At the MACE-MPA-0 (machine-learned potential) level, Bi substituting for As (4-fold site) in Ca2MgRh4As3 (P-4m2) (1 in 12) shows a substitution energy of 0.47 eV.

According to DFT (r2SCAN), a (1 0 0) slab of orthorhombic CsRbPdSe2 (Imm2) (7.6 Å thick film) has an electron affinity of 2.17 eV.

According to DFT-PBEsol, orthorhombic Cu2BSe3 (Cmc2_1) has a formation energy of -0.13 eV/atom.

According to PET-OMat-S (machine-learned potential), trigonal BaCo2F6 (P-31m) has a lowest optical phonon at the zone centre (negative if imaginary) of 69.47 cm⁻¹.

According to DFT-PBEsol, a (1 1 0) slab of chalcopyrite ZnGeN2 (8.0 Å thick film) has a surface energy of 1.88 J/m2.

According to DFT (r2SCAN), tetragonal Pt2Ag3 (P4_2/m) has a volume of 16.4 Å³/atom.

According to DFT-PBEsol, orthorhombic Ti3Ni4Ge4 (Immm) has a density of states within about 0.4 eV of the Fermi level of 0.605 states/eV per atom.

According to DFT (r2SCAN), the (11-20) surface of MgHg2ZnTe4 (R3m) (4.5 Å film) has a surface energy of 0.19 J/m2.

According to DFT (LDA), an O atom occupying a N lattice site (O_N) (next to 3 Mo and 3 Zr) in orthorhombic ZrMoN2 (Pnma) (1 of 16 replaced) (remark: doubtful: it includes the strain energy of another functional's geometry) has a substitution energy of -1.30 eV.

At the r²SCAN+D4 level, a neutral vacant Ga site (Vac_Ga) (site 2 of 5) in monoclinic Ga5NPAs3 (Cm) (periodic cell with 30 atoms) shows a calculated gap between filled and empty levels of 0.000 eV.

At the HSE06+D3(BJ) level, P substituting for S (next to 3 Bi) in Bi3SbS3Te3 (Cm) (1 in 9) shows a calculated widest gap near the Fermi level of 0.515 eV and a calculated gap between filled and empty levels of 0.000 eV.

According to SevenNet-0 (machine-learned potential), a (1 0 0) slab of orthorhombic GaAl4P4As (Imm2) (3.9 Å thick film) has a surface energy of 0.62 J/m2.

At the DFT-PBEsol level, monoclinic Ba3Ga4Si2 (C2/m) shows a lowest optical phonon at the zone centre (negative if imaginary) of 51.50 cm⁻¹.

At the hybrid DFT (HSE06) level, the (100) surface of La3Ir (Pnma) (11.0 Å film) shows a calculated band gap of 0.00 eV.

At the r²SCAN+rVV10 level, a (1 1 0) slab of tetragonal Al2GeSe (I-42d) (8.1 Å thick film) shows an electron affinity of 4.17 eV.

According to DFT-PBEsol, a neutral vacant Rb site (Vac_Rb) (8-fold site) in rhombohedral Rb4MnBr6 (R-3c) (44-atom cell, chemical potentials of the pure elements) has a formation energy of 3.53 eV.